{"formula": "monoclinic Y₆B₇F₆", "sg": "C2/m", "xc": "r²SCAN+rVV10, from the optical spectrum", "intraband plasma energy ħω_p [eV]": 1.99}
{"formula": "K6AuTlSe3", "sg": "P63mc", "xc": "r²SCAN+rVV10", "magnetic moment [μ_B/atom]": 0.00}
{"formula": "CaZrF6", "sg": "R-3", "xc": "r²SCAN+rVV10", "formation energy per atom [eV per atom]": -4.12}
{"formula": "tetragonal CaCu₂Si₂", "sg": "I4/mmm", "xc": "DFT (r2SCAN)", "spin polarization of the current (negative for minority spin) [%]": 0.0}
{"formula": "monoclinic NaSbSe₂", "sg": "Cc", "xc": "r²SCAN+rVV10", "formation energy per atom [eV per atom]": -0.73}
{"formula": "orthorhombic Rb₂AsP₂", "sg": "Fmmm", "xc": "DFT (r2SCAN)", "electron band mass [mₑ]": 0.93}
{"formula": "tetragonal NiTa₄Te₄", "sg": "P4/mcc", "xc": "r²SCAN+rVV10", "principal component of the electric field gradient at the tantalum nucleus [10²¹ V/m²]": 16.57, "EFG asymmetry parameter η at Ta": 0.86, "frequency of the uppermost line in the ¹⁸¹Ta NQR spectrum [MHz]": 250.5, "¹⁸¹Ta NQCC [MHz]": 1270.0}
{"formula": "hexagonal YCd₂", "sg": "P6/mmm", "xc": "phonons alone in PBEsol, at 300 K", "electron mean free path at 300 K [nm]": 5.3}